First-principles data

1. trigonal Ni<sub>2</sub>Al<sub>3</sub> (No. 164), vacancy-assisted rhenium migration, Al-site species + V_Al pair, chemical-potential range cut off by elemental precipitation or spontaneous vacancies, stability against other compounds not imposed: PBEsol on r2SCAN geometries (remark: the same calculation in r2SCAN missed its lab check; diffusion in real samples may be far faster) activation energy of diffusion with equilibrium vacancies (Ni-rich) 3.15 eV, activation energy of diffusion with equilibrium vacancies (Al-rich) 4.18 eV
2. cubic Mo (No. 229), vacancy-assisted cadmium migration, on the Mo sublattice, in a pair with one Mo vacancy: optB86b-vdW on r2SCAN geometries (remark: the same calculation in r2SCAN missed its lab check on differences between solutes) activation energy of diffusion with equilibrium vacancies 3.74 eV, activation energy of diffusion at a fixed vacancy concentration 0.84 eV
3. Al (Fm-3m), Fe migration by the vacancy mechanism, on Al's site, paired with a vacancy of Al: RPBE on r2SCAN geometries (remark: the same calculation in r2SCAN missed its lab check on differences between solutes) activation energy of diffusion with equilibrium vacancies 1.73 eV, activation energy of diffusion at a fixed vacancy concentration 1.18 eV
4. orthorhombic Ni<sub>2</sub>Si (No. 62), vacancy-assisted bismuth migration, from Bi_Ni plus V_Ni, ground-state pair has Bi moved to the Si sublattice, lattice parameters b < a < c, rich-limit chemical potentials from the elements or vanishing vacancy formation energy, competing compounds neglected: DFT (r2SCAN) (remark: this method missed its lab check; an upper bound; diffusion in real samples may be far faster) activation energy of diffusion with equilibrium vacancies (Ni-rich) 1.85 eV, activation energy of diffusion with equilibrium vacancies (Si-rich) 1.06 eV
5. RhSi (Pnma), Ni migration by the vacancy mechanism, on Rh's site, paired with a vacancy of Rh, axes b < a < c, rich limits set by the pure elements or spontaneous vacancies, ignoring other compounds: optB86b-vdW on r2SCAN geometries (remark: the same calculation in r2SCAN missed its lab check; diffusion in real samples may be far faster) activation energy of diffusion with equilibrium vacancies (Rh-rich) 5.15 eV, activation energy of diffusion with equilibrium vacancies (Si-rich) 3.59 eV
6. cubic ZrN (No. 225), vacancy-assisted yttrium migration, Zr-site species + V_Zr pair, chemical-potential range cut off by elemental precipitation or spontaneous vacancies, stability against other compounds not imposed: PBEsol on r2SCAN geometries (remark: the same calculation in r2SCAN missed its lab check; diffusion in real samples may be far faster) activation energy of diffusion with equilibrium vacancies (Zr-rich) 7.49 eV, activation energy of diffusion with equilibrium vacancies (N-rich) 4.52 eV
7. cubic Cu (No. 225), vacancy-assisted potassium migration, on the Cu sublattice, in a pair with one Cu vacancy: PBEsol on r2SCAN geometries (remark: the same calculation in r2SCAN missed its lab check on differences between solutes) activation energy of diffusion with equilibrium vacancies 1.36 eV, activation energy of diffusion at a fixed vacancy concentration 0.11 eV
8. cubic RhAl (No. 221), vacancy-assisted yttrium migration, Rh-site species + V_Rh pair, chemical-potential range cut off by elemental precipitation or spontaneous vacancies, stability against other compounds not imposed: RPBE on r2SCAN geometries (remark: the same calculation in r2SCAN missed its lab check; may not be converged with the cell's size; an upper bound; diffusion in real samples may be far faster) activation energy of diffusion with equilibrium vacancies (Rh-rich) 4.58 eV, activation energy of diffusion with equilibrium vacancies (Al-rich) 2.99 eV
9. hexagonal VN (No. 187), vacancy-assisted molybdenum migration, at a V lattice site with a paired V vacancy, rich limits bounded by the pure elements or by spontaneously forming vacancies, no competing compounds included: DFT (r2SCAN) (remark: this method missed its lab check; diffusion in real samples may be far faster) activation energy of diffusion with equilibrium vacancies (V-rich) 7.43 eV, activation energy of diffusion with equilibrium vacancies (N-rich) 4.72 eV
10. Ti2AlC (P63/mmc), La migration by the vacancy mechanism, on Al's site, paired with a vacancy of Al: optB86b-vdW on r2SCAN geometries (remark: the same calculation in r2SCAN missed its lab check; diffusion in real samples may be far faster) activation energy of diffusion with equilibrium vacancies (against bulk Al) 3.31 eV
11. Ti3SiC2 (P63/mmc), Nb migration by the vacancy mechanism, on Si's site, paired with a vacancy of Si: optB86b-vdW on r2SCAN geometries (remark: the same calculation in r2SCAN missed its lab check; diffusion in real samples may be far faster) activation energy of diffusion with equilibrium vacancies (against bulk Si) 3.34 eV
12. cubic Ni<sub>3</sub>Si (No. 221), vacancy-assisted lithium migration, Ni-site species + V_Ni pair, chemical-potential range cut off by elemental precipitation or spontaneous vacancies, stability against other compounds not imposed: optB86b-vdW on r2SCAN geometries (remark: the same calculation in r2SCAN missed its lab check; an upper bound; diffusion in real samples may be far faster) activation energy of diffusion with equilibrium vacancies (Ni-rich) 2.43 eV, activation energy of diffusion with equilibrium vacancies (Si-rich) 1.83 eV